Q: What does r2SCAN molecular dynamics give for one impact of a neutral 25 eV Ar atom on Si0.5Ge0.5(100)-p(2×2) (clean, buckled dimers) (incident along the normal, on a line that passes 0.80 Å from Ge at the top and 1.81 Å from Ge 1.5 Å below the top, slab at 0 K) (remark: not checked against measurements; one trajectory, not a mean)?
A: The N_new, new bonds in the slab between remaining atoms after relaxing is 5.